First-principles data

BiRhCo (I-4m2) | r²SCAN+rVV10 | maximum local magnetic moment 2.03 Bohr magnetons | J_s 0.00 T | absolute value of the spin polarization at E_F 0.00 % | energy change from FM to the most stable non-FM ordering -37.2 meV per magnetic atom
MnTiHfC (P4mm) | r2SCAN | maximum local magnetic moment 2.92 Bohr magnetons | J_s 0.35 T | absolute value of the spin polarization at E_F 46 %
Ni4Sr8O15 (C2/m) | r2SCAN (remark: the magnetic order is undecided) | maximum local magnetic moment 0.79 Bohr magnetons | J_s 0.08 T | absolute value of the spin polarization at E_F 61 % | energy change from FM to the most stable non-FM ordering 0.0 meV per magnetic atom
WCrO4 (Cmmm) | r²SCAN+U | maximum local magnetic moment 2.47 Bohr magnetons | J_s 0.73 T | energy change from FM to the most stable non-FM ordering 12 meV per magnetic atom
IrOsTa (Imm2) | r2SCAN (remark: the magnetic order is undecided) | maximum local magnetic moment 0.13 Bohr magnetons | J_s 0.04 T | absolute value of the spin polarization at E_F 1 % | energy change from FM to the most stable non-FM ordering 0.6 meV per magnetic atom
TbBa5Te3 (P63/mmc) | r2SCAN (remark: 4f moments left out; the magnetic order is undecided) | maximum local magnetic moment 0.08 Bohr magnetons | J_s 0.03 T | absolute value of the spin polarization at E_F 97 %
Ru2O5 (C2/m) | r²SCAN+rVV10 | maximum local magnetic moment 1.19 Bohr magnetons | J_s 0.30 T | absolute value of the spin polarization at E_F 71 % | energy change from FM to the most stable non-FM ordering 13.9 meV per magnetic atom
RuFeCaO4 (P21/m) | r²SCAN+U | maximum local magnetic moment 3.87 Bohr magnetons | J_s 0.15 T | energy change from FM to the most stable non-FM ordering -38 meV per magnetic atom
Mn2SeS (Pmma) | r2SCAN | maximum local magnetic moment 4.00 Bohr magnetons | J_s 0.00 T | energy change from FM to the most stable non-FM ordering -367 meV per magnetic atom
PbNi2Gd3 (Pnma) | r2SCAN | maximum local magnetic moment 7.17 Bohr magnetons | J_s 1.80 T | absolute value of the spin polarization at E_F 19 % | energy change from FM to the most stable non-FM ordering 7 meV per magnetic atom
Sn5Mn9Nb5Ti (I-4) | r2SCAN | maximum local magnetic moment 3.51 Bohr magnetons | J_s 0.89 T | absolute value of the spin polarization at E_F 19 % | energy change from FM to the most stable non-FM ordering 74 meV per magnetic atom
Mn5Nb2Ti3 (Cm) | r2SCAN | maximum local magnetic moment 2.94 Bohr magnetons | J_s 0.15 T | absolute value of the spin polarization at E_F 8 %
MnSi2P4 (Cm) | PBEsol | maximum local magnetic moment 0.83 Bohr magnetons | J_s 0.10 T | absolute value of the spin polarization at E_F 59 % | energy change from FM to the most stable non-FM ordering 27 meV per magnetic atom
Pt2CoFe (I4/mmm) | r2SCAN | maximum local magnetic moment 3.38 Bohr magnetons | J_s 1.28 T | absolute value of the spin polarization at E_F 34 % | energy change from FM to the most stable non-FM ordering 22 meV per magnetic atom
Cr22Cd7S40 (C2) | r2SCAN | maximum local magnetic moment 2.87 Bohr magnetons | J_s 0.58 T | energy change from FM to the most stable non-FM ordering 4 meV per magnetic atom
Co11Nd3B4 (P6/mmm) | r2SCAN (remark: 4f moments left out) | maximum local magnetic moment 1.97 Bohr magnetons | J_s 0.52 T | absolute value of the spin polarization at E_F 62 % | energy change from FM to the most stable non-FM ordering 5 meV per magnetic atom; vs experiment: ordered moment = 2.1 μB (for Nd, 2 K, 1a site, neutron diffraction), saturation moment per atom = 0.6567 μB